CsCl-type LuHg (Pm3̄m)
functional: PBE+D3
near-Fermi-level density of states (DOS, window half-width ≈ 0.2 eV): 0.699 states/eV per atom
mean Fermi velocity ⟨vF⟩: 5.151 10⁵ m/s

SiC (Pmm2)
functional: DFT-r2SCAN
longest C–X distance (X = first-shell neighbor): 1.893 Å

Mg₂LaNi₉ (R3̄m), -1% biaxial strain in the (0001) plane
functional: optB88-vdW
near-Fermi-level density of states (DOS, window half-width ≈ 0.4 eV): 0.982 states/eV per atom
maximum spin magnetic moment on a single atom: 0.189 μ_B

WMo₃S₈ (Pmm2)
functional: optB86b-vdW
remark: doubtful
me*: 0.72 m_e

HfNi₂Si₂ (I4/mmm), +2.4% biaxial strain in the (001) plane, other dimensions held
functional: PET-OMAD-S (machine-learned potential)
ΔE vs. the undeformed cell: 15.90 meV atom⁻¹
direction-averaged in-plane stress σip (positive for tension): 7.591 GPa

Ag (Fm-3m)
functional: PET-OMAD-S (machine-learned potential)
K0: 112 GPa
expt.: bulk modulus = 100.7 GPa (298 K, isothermal)

Ba₂SbTaO₆ (P4/mmm)
functional: DFT-PBE
near-Fermi-level density of states (DOS, window half-width ≈ 0.2 eV): 0.097 states/eV per atom

Sr2AlNbO6 (P4/mmm)
functional: DFT-PBE
remark: doubtful
me*: 0.42 m_e